Simulation summary

Crystal; Space group; System; Method; Computed VBM–CBM gap [eV]
Co₅Cu₂; #71; -; hybrid DFT (HSE06); 0.00
ordered PbZn₀.₅Hg₀.₅Te₂; #10; 6 GPa; GAM; 0.00
fct iron platinum; -; 4 GPa; OFR2; 0.00
Cu₂Bi₂O₇; #12; -; vdW-DF-cx; 0.00
MnFeCo₃Ni₃; #99; +2.4% (001) biaxial strain; SCAN; 0.00
LaY₃Ag₂; #123; uniaxial [110] strain of +3.6%; r2SCAN+SOC; 0.00
Ru₂PtAl₄; #166; -; hybrid DFT (HSE06); 0.00
La₄FeCuCo₂Ge₈; #8; 7.5 GPa; vdW-DF2; 0.00
Cs2CaCd2Te4; C2/m; -; SOGGA11-X; 3.73
Mg3Sn3Se2Te4; C2/m; +3% uniaxial strain along [001]; hybrid DFT (HSE06); 0.37
BaHfSb₂O₈; #12; in the BaHfAs₂O₈ lattice; r2SCAN0; 5.37
Ti₃ZrC₃; #63; in the Ti₃VC₃ lattice; HISS; 0.00
PdCrS₄; #10; -; vdW-DF-cx; 0.00
La₂Cu₂O₅; #84; -; DFT (r2SCAN); 0.00
Ti6Ga2Se; Fm-3m; -; optB86b-vdW; 0.20
AlIn₂Se₃; #1; -; evGW0@r2SCAN; 2.20